r2SCAN+rVV10 run on intermetallic Pd₃PtNi₆ (Pm), Pm atomic arrangement with 18% mixed pairs (remark: doubtful: it includes the strain energy of another functional's geometry) finished: E_rel (reference: Pm ordering, 54% unlike pairs) = -15.11 meV per atom